dangling bond on a germanium atom with two Ge and one O nearest neighbors, in the vicinity of the Al2O3/Ge(001) interface, 0.9 Å into the Ge from interface 1, the upper (001) face of Ge against Al2O3, total charge -1, reaction: Ge-H + H in a bond of the channel → bare Ge + H2 by DFT (r2SCAN) (remark: one path at one site in one model; the reactants have a lower arrangement; not checked against measurements) -> energy of the initial state relative to the neutral dangling bond alone, H2 in the gas and an electron at the conduction edge of Ge 0.81 eV